Sc4Sb3Te (space group Cmmm); r²SCAN+rVV10; mean atomic volume: 25.1 Å³/atom
rhombohedral Er7I12Ir (space group #148); r²SCAN+rVV10; mean atomic volume: 36.1 Å³/atom
Cu8In3Sn (space group P3m1); DFT (r2SCAN); mean atomic volume: 14.8 Å³/atom
Ca3Ni8Cu (space group R-3m); DFT (r2SCAN); mean atomic volume: 14.3 Å³/atom